First-principles data

DD-r2SCAN run on monoclinic HfO2 [P21/c], P on O's site, on the O site with 3 Hf neighbours at a mean 2.08 Å, net spin 1 μB at charge +6 and 0 μB at charge +5, in a metastable form at charge +5 (remark: it has rearranged away from the named sites; one charge is never the lowest (negative U); an unsure charge correction; the host also self-traps holes; such values missed their lab check) finished: optical ionization energy (vertical) for hole detrapping from charge +6 = 4.18 eV